zinc-blende SiGe in F-43m | r2SCAN | calculated band gap: 0.78 eV [experiment: Si0.5Ge0.5 (alloy, amorphous): optical gap 1.43 eV (film, hydrogenated a-Si,Ge:H, about 50 at.% Ge, magnetron sputtered, Tauc plot)]